First-principles data

When orthorhombic Au2HgSiS2Se2 (Fmm2) is calculated with LDA, the lowest q = 0 optical phonon frequency ν_opt (minus sign if imaginary) is -27.98 cm^-1.
We ran PBEsol on hexagonal Zr3MnAl3Si2 (P-62m) and found that its lowest q = 0 optical phonon frequency ν_opt (minus sign if imaginary) is 134.2 cm^-1.
When tetragonal BaCuPSe4 (I-4) is calculated with SevenNet-l3i5 (machine-learned potential), the lowest q = 0 optical phonon frequency ν_opt (minus sign if imaginary) is 29.15 cm^-1.
We ran PET-OMat-S (machine-learned potential) on tetragonal HfMo4N4 (I4/m) and found that its lowest q = 0 optical phonon frequency ν_opt (minus sign if imaginary) is -83.35 cm^-1.